Simulation summary

Within r²SCAN+rVV10, MoH3F3 in R3m (at 8 GPa) is found to have a hole eff. mass (directional harmonic avg.) of 1.554 m₀.
Within DFT-PBEsol, InBiCa₂S₅ in Cmc2₁ is found to have a hole eff. mass (directional harmonic avg.) of 0.620 m₀.
Within optB88-vdW, C8H12O4 in P-1 (at 2 GPa) (remark: doubtful) is found to have a hole eff. mass (directional harmonic avg.) of 2.295 m₀.
8H-SiC in P63mc (-0.8% biaxial strain in the (11-20) plane) was studied in DFT (LDA), where its hole eff. mass (directional harmonic avg.) equals 0.622 m₀, its E(ε) − E(0) equals 2.310 meV atom⁻¹ and its ⟨σ∥⟩ (tension positive) equals -4.581 GPa. Experimentally, unstrained SiC (phase not stated) has a hole mass of 1 m_e (mean value).
KFr₃Br₄ in Cmmm (+3% uniaxial strain parallel to [010]) was studied in DFT-r2SCAN (remark: doubtful), where its hole eff. mass (directional harmonic avg.) equals 1.415 m₀.
Within HSE06+D3, C2As4O4Se3 in C2/c (remark: doubtful) is found to have a hole eff. mass (directional harmonic avg.) of 1.284 m₀.
Within DFT-r2SCAN, TiTlLiF₆ in P312 is found to have a hole eff. mass (directional harmonic avg.) of 1.309 m₀.
Within DFT-PBEsol, CdPb₃S₄ in R3̄m (keeping the Pb₃CdSe₄ lattice) is found to have a hole eff. mass (directional harmonic avg.) of 0.334 m₀, a C11 of 42.06 GPa, a C12 of 51.38 GPa, a C13 of 24.60 GPa and a C33 of 68.41 GPa.
Within DFT-r2SCAN, Al₃InBN₅ in R3m is found to have a hole eff. mass (directional harmonic avg.) of 0.730 m₀.
tetragonal TiPbO₃ (shear strain of +1.5% between the [110] and [001] directions) was studied in DFT-PBEsol (remark: doubtful: it relaxed to a cell whose proportions differ from the given one's by over 8%), where its hole eff. mass (directional harmonic avg.) equals 0.478 m₀, its E(ε) − E(0) equals 0.489 meV atom⁻¹ and its shear component of the stress tensor equals 0.825 GPa.
Within DFT-PBEsol, ordered Zr₀.₇₅Ti₀.₂₅O₂ in I4̄2m ((001) in-plane biaxial strain of +1.6%) (remark: doubtful) is found to have a hole eff. mass (directional harmonic avg.) of 1.671 m₀.
Within DFT (LDA), C22H10Cl4N2 in P-1 (at 6 GPa) (remark: doubtful) is found to have a hole eff. mass (directional harmonic avg.) of 1.405 m₀.
Within DFT (LDA), ZnPbTe₂ in R3m ((0001) in-plane biaxial strain of -2%) is found to have a hole eff. mass (directional harmonic avg.) of 0.269 m₀, an E(ε) − E(0) of 4.904 meV atom⁻¹ and a ⟨σ∥⟩ (tension positive) of -1.242 GPa.
NaNbO3 in P4mm was studied in DFT-HSE06 (remark: doubtful), where its hole eff. mass (directional harmonic avg.) equals 1.489 m₀.
Within MGGAC, Bi₃AgO₆ in P2/m (keeping the CuBi₃O₆ lattice) (remark: doubtful) is found to have a hole eff. mass (directional harmonic avg.) of 2.043 m₀.
Within DFT-r2SCAN, Ca2Ga2O5 in Ima2 (-2% biaxial strain in the (001) plane) (remark: doubtful) is found to have a hole eff. mass (directional harmonic avg.) of 0.948 m₀.